Computed values

We ran DFT-PBEsol on VTi2ZrSi4 (Pmm2) (under an applied pressure of 8 GPa) and found that its maximum first-shell Zr–neighbour separation r_max is 2.949 Å and its volume change is -5.396 %.
When CrMo5Zr2N8 (P2/m) (+1.2% equibiaxial strain in (001)) is calculated with DFT-PBEsol, the maximum first-shell Zr–neighbour separation r_max is 2.272 Å and the (001) out-of-plane strain is -0.589 %.
When Zr3N2O3 (Cmcm) is calculated with DFT-PBEsol, the maximum first-shell Zr–neighbour separation r_max is 2.308 Å.
We ran DFT-PBEsol on SnZrSi2O8 (Immm) and found that its maximum first-shell Zr–neighbour separation r_max is 2.094 Å.
We ran DFT-PBEsol on Ti3ZrSi3Ge (Pm) (-4.5% equibiaxial strain in (001)) and found that its maximum first-shell Zr–neighbour separation r_max is 2.927 Å and its (001) out-of-plane strain is 4.792 %.
When TiZrHfN3 (Imm2) (-1% equibiaxial strain in (001)) is calculated with DFT-PBE, the maximum first-shell Zr–neighbour separation r_max is 2.307 Å and the (001) out-of-plane strain is 0.741 %.
We ran DFT-PBEsol on Ti6ZrN7 (C2/m) (-1.5% equibiaxial strain in (001)) and found that its maximum first-shell Zr–neighbour separation r_max is 2.210 Å and its (001) out-of-plane strain is 0.906 %.
We ran DFT-PBEsol on ZrY2O5 (C2/c) (+1.5% equibiaxial strain in (001)) and found that its maximum first-shell Zr–neighbour separation r_max is 2.155 Å and its (001) out-of-plane strain is -1.597 %.
When HfZrTi2N4 (Cmmm) (+3% biaxial strain in the (001) plane) is calculated with DFT-r2SCAN, the maximum first-shell Zr–neighbour separation r_max is 2.300 Å and the (001) out-of-plane strain is -1.784 %.
When ZrCl4 (P2/c) (-1.5% uniaxial strain along [010]) is calculated with PBE+D3(BJ), the maximum first-shell Zr–neighbour separation r_max is 2.673 Å and the average transverse strain is 0.343 %.
When Zr2Hf3CN4 (Immm) (+1.2% equibiaxial strain in (001)) is calculated with DFT-PBEsol, the maximum first-shell Zr–neighbour separation r_max is 2.295 Å and the (001) out-of-plane strain is -0.760 %.
When PZO (Amm2) (-1% equibiaxial strain in (001)) is calculated with DFT-PBE, the maximum first-shell Zr–neighbour separation r_max is 2.246 Å and the (001) out-of-plane strain is 0.946 %.